First-principles data

r2SCAN+rVV10 predicts that Ga5As3Se3 (Pmm2, #25) has an rms displacement of Ga along the a axis at 298 K of 0.100 Å, a r.m.s. amplitude of vibration of gallium parallel to the b axis at 298 K of 0.096 Å, a root-mean-square displacement of gallium along the c axis at 298 K of 0.102 Å, an rms displacement of As along the a axis at 298 K of 0.090 Å, a r.m.s. amplitude of vibration of arsenic parallel to the b axis at 298 K of 0.090 Å and a root-mean-square displacement of arsenic along the c axis at 298 K of 0.092 Å.

r2SCAN+rVV10 gives La4CoBr5 (C2/m, #12) an average volume per atom of 33.3 Å^3/atom.

r2SCAN + spin-orbit coupling gives Y3NTe3 (P21/c, #14) a σ/τ (undoped, best-conducting axis, 600 K) of 2.7e-05 ×10¹⁸ per Ω m s, an intrinsic conductivity per relaxation time σ/τ at 600 K along the second most conductive axis of 1.5e-05 ×10¹⁸ per Ω m s and an undoped conductivity-to-relaxation-time ratio in the third most conductive principal direction at 600 K of 1.1e-05 ×10¹⁸ per Ω m s.

DFT (r2SCAN) predicts that RbCr3O5 (C2/m, #12) has a Curie point temperature of 69 K, a mean-field estimate of the ordering temperature of 334 K, a Weiss temperature θW of -242 K, a magnon bandwidth of 54 meV, a stiffness constant D in the magnon dispersion E = Dq² of 50 meV Å² and an exchange stiffness A of 0.57 pJ/m.

r2SCAN with HSE06 band edges predicts that Hf vacancy in Hf3TiO8 (P-1) (site 2i at 0.22 0.29 0.48, in the growth that favours it most) has a defect formation enthalpy with the Fermi energy at midgap of 3.88 eV.

hybrid DFT (HSE06) predicts that MnRhTeO6 (P-31c, #163) has a magnitude of the largest Mn magnetic moment within atomic spheres of 4.33 μB and a magnitude of the largest Rh magnetic moment within atomic spheres of 0.44 μB.

DFT (r2SCAN) predicts that K3Cd2PtO6 (C2/m) has a stiffness constant D in the magnon dispersion E = Dq² of 375 meV Å² and an exchange stiffness A of 0.87 pJ/m.

DFT (r2SCAN) gives Sc8CoCu2 (P-1) a magnetization M of 0.00 Bohr magnetons per atom.

DFT (r2SCAN) predicts that cubic Dy2O3 has a percentage of the total Raman spectral area in the strongest line of 67.

r2SCAN with HSE06 band edges predicts that Al on Hf's site in Ca6HfO8 (Fm-3m) (in the growth that favours it most) has a charge-state 0 formation energy (EF at the VB maximum) of 1.91 eV and a charge-state -1 formation energy (EF at the VB maximum) of 3.39 eV.

DD-RSH-CAM gives the V(O) defect in double perovskite Ca2MgWO6 (4e (0.26, 0.72, 0.45)) (remark: further charges may be stable) a (+1/0) level's depth below the conduction band minimum of 1.31 eV.

r2SCAN with dielectric-dependent hybrid r2SCAN band edges predicts that the interface between epitaxial BaTiO3 and Ge(001), with 0 added O atoms (remark: this method failed its lab check) has a hole injection barrier of 3.08 eV and an Ec(BaTiO3) − Ev(Ge) of 1.02 eV.

r2SCAN with HSE06 band edges predicts that the Fe(Ca) defect in Ca5Si2N6 (C2/m, #12) (Wyckoff 4i, at 0.09 0 0.71 in direct coordinates) has a (−1/−2) level's depth below the conduction band minimum of 0.10 eV.

DFT (r2SCAN) predicts that LaIr2Sb2 (P4/nmm, #129) has a stiffness coefficient c66 of 27.9 GPa.

DFT (r2SCAN) gives SrAu2Al (Pnma, #62) a Vzz at the Au nucleus of 28.3 ×10²¹ V/m² and an Au quadrupolar asymmetry parameter ηQ of 0.96.

r2SCAN with HSE06 band edges predicts that the In(i) defect in CaIn2O4 (Fd-3m, #227) (at the chemical potential limit most favorable to the defect) has a charge-state +1 formation energy (EF at the VB maximum) of 0.71 eV.